Simulation summary

Formula	Space group	Theory	Heat of formation [eV atom⁻¹]
Mg6Pd2Ga	P-3m1	r2SCAN+SOC	-0.36